At the transition-state theory on rev-vdW-DF2//r2SCAN+rVV10 level, the reaction [C4H12NSi]* + Hf(NMe2)4 → NMe2* + [C4H12NSi]Hf(NMe2)3* (Hf(NMe2)4 = tetrakis(dimethylamido)hafnium) at a full inhibitor layer of bis(dimethylamino)dimethylsilane (bound by SiMe2(NMe2)2 → SiC4H12N* + C2H6N*; 1.1 per nm²), less one molecule per cell, on clean TiN(100) (1.78 nm² slab cell, gas phase at 10 Pa) (remark: not checked against measurements; from a constrained structure, not a true saddle; its electronic state is in doubt; with estimated vibrations) shows a log10 of the forward rate constant from the adsorbed state (s⁻¹) at 250 °C of -34.0.
According to r2SCAN+rVV10, P substituting for Al at the coincidence interface of Al3Sc(111) with two sheets of graphene (substituting on the most compressed Al site, one solute atom per 0.87 nm², matched at 3:16 surface cells, rotated by 30°, graphene strained by 1.8% and 1.8%) (remark: not checked against measurements; an idealized interface, with no sites tried inside the graphene) has an energy change on moving the solute from a substitutional site in bulk Al3Sc to the segregation site of -0.71 eV.